{"formula": "copper", "sg": "Fm-3m, #225", "case": "substitutional S dopant", "xc": "RPBE + defect scattering theory", "specific residual resistivity (dilute limit) [μΩ cm per at.%]": 9.19}
{"formula": "amorphous SiO2 surface with an OH density of 4.1 nm⁻²", "case": "reaction O-H* + Hf(NEtMe)4 → O-Hf(NEtMe)3* + HNEtMe (Hf(NEtMe)4 = tetrakis(ethylmethylamido)hafnium) at a full inhibitor layer of butylphosphonic acid (bound by BuPO3H2 + OH* → PC4H10O3* + H2O; 3.4 per nm²), less one molecule per cell,, A = 1.45 nm² per cell", "xc": "r2SCAN+rVV10", "remark": "an unconfirmed saddle; one patch of a glass that a learned potential made; the slab has a lower form", "H–N distance of the forming or breaking bond in the activated complex [Å]": 1.03, "Hf–O distance of the forming or breaking bond in the activated complex [Å]": 2.96, "O–H distance of the forming or breaking bond in the activated complex [Å]": 1.72, "Hf–N distance of the forming or breaking bond in the activated complex [Å]": 2.42}